Calculated properties

free pair of neutral helium and manganese atoms, spin treatment: unrestricted, state: lowest found / scalar-relativistic r2SCAN / expectation value of the total spin-squared operator S² at r = 3.25 Å: 8.78